Simulation summary

r2SCAN with HSE06 band edges gives an In interstitial in In3GaO6 [R-3] (at the allowed chemical potentials that minimize its formation energy) (remark: further charges may be stable) an E_f(q = +3, EF = E_VBM) of -5.00 eV, an E_f(q = +2, EF = E_VBM) of -2.22 eV, an E_f(q = +1, EF = E_VBM) of 0.69 eV and an E_f(q = 0, EF = E_VBM) of 3.66 eV.
r2SCAN+rVV10 predicts that C3H4LiN7O [P-1] (at T = 300 K) has a median mean free path Λ of thermal energy carriers of 17 nm, a median velocity of the phonons responsible for heat conduction of 2.9 km s⁻¹ and a median lifetime of the phonons responsible for heat conduction of 5.3 ps.
r2SCAN with HSE06 band edges gives a substitutional Cl impurity at the O site in K2UO4 [I4/mmm] (Wyckoff 4e, fractional coordinates (0, 0, 0.15), defect formation energy minimized over allowed chemical potentials) (remark: further charges may be stable) a ΔHf (EF = E_VBM + Eg/2) of 0.98 eV.
HSE06+SOC predicts that holes in Ba2TeSe3 [Immm] has a Seebeck coefficient α for a doping density of 1e+19/cm³ at 600 K of -3 uV/K.
r2SCAN+SOC gives holes in LaPdP [P63/mmc] (remark: The undoped crystal's own electrons and holes change the coefficient by 10 μV/K or more up to 10²⁰ per cm³ at 300 K, up to 10²¹ at 600 K and up to 10²¹ at 900 K, and the second set's often at heavier doping and lower temperature too. Those values, of which some even have their sign reversed, hang on the overlap, and on giving electrons and holes the same relaxation time. r2SCAN can close a real gap. HSE06 gives these bands no gap) a Seebeck coefficient α for a doping density of 1e+18/cm³ at 900 K of -6 uV/K and a Seebeck coefficient α for a doping density of 1e+19/cm³ at 900 K of -6 uV/K.
DFT-r2SCAN predicts that RhPd4Au [C2/m] has an electric field gradient Vzz at Au of -1.25 ×10²¹ V/m², an EFG asymmetry parameter η at the Au site of 0.07, an Au NQCC (absolute value) of 16.5 MHz and a highest NQR transition frequency for Au of 8.27 MHz.
r2SCAN+SOC predicts that Mo2Fe [I4/mcm] has a mL(Fe) with spins along the a direction of 0.035 μ_B.
DFT-r2SCAN predicts that Sr3Pt7B2 [R-3m] has an electric field gradient Vzz at B of -0.14 ×10²¹ V/m², a B NQCC (absolute value) of 0.141 MHz and a highest NQR transition frequency for B of 0.071 MHz.
r2SCAN+rVV10 gives the 193Ir Mössbauer spectrum of rhombohedral Ir3Te8 a quadrupolar splitting for Ir of 1.97 mm/s, an electric field gradient Vzz at Ir of 11.7 ×10²¹ V/m² and an EFG asymmetry parameter η at the Ir site of 0.75.
DFT-r2SCAN predicts that the 193Ir Mössbauer spectrum of YIr4B4 [P42/n] has a quadrupolar splitting for Ir of 2.02 mm/s, an electric field gradient Vzz at Ir of 11.8 ×10²¹ V/m² and an EFG asymmetry parameter η at the Ir site of 0.82.
DFT-r2SCAN predicts that Zr4Rh2N [Fd-3m] has a lowest plasmon energy of 12.83 eV.
r2SCAN+rVV10 gives LaI [P63/mmc] a magnetization M of 0.00 μB/atom.
r2SCAN with HSE06 band edges gives Na on Ba's site in BaCO3 [Pmmn] (in the growth that favours it most) (remark: further charges may be stable) an E_f(q = 0, EF = E_VBM) of 1.25 eV.
DFT-r2SCAN predicts that WFePt4 [P4/mmm] has an electric field gradient Vzz at W of 2.10 ×10²¹ V/m² and an EFG asymmetry parameter η at the W site of 0.00.
DFT-r2SCAN predicts that the 193Ir Mössbauer spectrum of Tm3Ir [Pnma] has a quadrupolar splitting for Ir of 2.99 mm/s, an electric field gradient Vzz at Ir of 19.3 ×10²¹ V/m² and an EFG asymmetry parameter η at the Ir site of 0.21.
DFT-HSE06 predicts that an In vacancy defect in AgMg2InSe4 [I-42m] (remark: further charges may be stable) has a (1−/0) defect level above the top of the valence band of 1.18 eV and a (1−/0) defect level below the bottom of the conduction band of 1.04 eV.
HSE06+SOC gives holes in SnAs4Se7 [P-3m1] a maximum PF/τ at 300 K of 9.8 ×10¹⁰ W/(m K² s), a maximum PF/τ at 600 K of 14 ×10¹⁰ W/(m K² s) and a maximum PF/τ at 900 K of 21 ×10¹⁰ W/(m K² s).
HSE06+SOC predicts that electrons in orthorhombic CaF2 has a Seebeck coefficient α for a doping density of 1e+18/cm³ at 300 K of -414 uV/K, a Seebeck coefficient α for a doping density of 1e+19/cm³ at 300 K of -222 uV/K and a Seebeck coefficient α for a doping density of 1e+20/cm³ at 300 K of -73 uV/K.
r2SCAN+rVV10 predicts that ZnAl2TeSe3 [P1] has a Zn rms displacement from equilibrium along a, ⟨u_a²⟩^(1/2), at 298 K of 0.115 Å, a r.m.s. amplitude of vibration of zinc parallel to the b axis at 298 K of 0.113 Å, an rms thermal displacement of Zn atoms parallel to c at 298 K of 0.115 Å, an Al rms displacement from equilibrium along a, ⟨u_a²⟩^(1/2), at 298 K of 0.103 Å, a r.m.s. amplitude of vibration of aluminum parallel to the b axis at 298 K of 0.104 Å and an rms thermal displacement of Al atoms parallel to c at 298 K of 0.098 Å.
r2SCAN+rVV10 predicts that Ba8As3P2 [P2/m] has an electron occupation of the 3p subshell per phosphorus atom of 4.9 and a DOS-weighted average of E − E_VBM over occupied P 3p states of -1.40 eV.
r2SCAN+rVV10 predicts that HfSe3/BiITe bilayer has an interface dipole (ID) of -0.042 eV.
DFT-r2SCAN gives Ag2Au [Cmcm] an electric field gradient Vzz at Au of -1.57 ×10²¹ V/m², an EFG asymmetry parameter η at the Au site of 0.39, an Au NQCC (absolute value) of 20.7 MHz and a highest NQR transition frequency for Au of 10.6 MHz.
HSE06+SOC predicts that holes in Li8Pb3 [R-3m] has a Seebeck coefficient α for a doping density of 1e+21/cm³ at 600 K of 4 uV/K.
DFT-r2SCAN gives SrAgAu2Ge [Imm2] an EFG asymmetry parameter η at the Sr site of 0.02 and an EFG asymmetry parameter η at the Ag site of 0.69.
DFT-r2SCAN predicts that Ba5Si [C2/m] has an electric field gradient Vzz at Si of -2.56 ×10²¹ V/m² and an EFG asymmetry parameter η at the Si site of 0.29.
GW (G0W0@r2SCAN) predicts that CuZn2InSe4 [I-42m] has a calculated minimum direct band gap of 1.50 eV, a calculated band gap including spin-orbit coupling of 1.44 eV and a calculated lowest direct energy gap with spin–orbit effects of 1.44 eV.
DFT-HSE06 predicts that N vacancy in amorphous Si3N4 (remark: this method missed its lab check in oxides; a learned potential made the glass; only 3 of 12 sites gave a value) has a trap level σ over sites (vertical transition +2 → +3, energies from Ev) of 0.65 eV.
r2SCAN+SOC predicts that TiMn6Al5 [Immm] has a mL(Ti) with spins along the a direction of -0.015 μ_B.
DFT-r2SCAN gives ZrRu4Al3 [P4/mmm] a lowest plasmon energy of 21.46 eV and a width of the photon-energy range with hyperbolic dispersion of 0.00 eV.
r2SCAN+rVV10 gives MgHgSe2 [P-4m2] a Hg NQCC (absolute value) of 18.6 MHz and a highest NQR transition frequency for Hg of 9.30 MHz.
DD-RSH-CAM gives a C vacancy defect in C10Cl8 [P21/c] (4e (0.34, 0.06, 0.3)) a (1−/0) defect level above the top of the valence band of 1.97 eV and a (1−/0) defect level below the bottom of the conduction band of 2.13 eV.
r2SCAN+rVV10 gives K3AcNp2Te6 [C2/m] an energy above the convex hull of 6 meV/atom.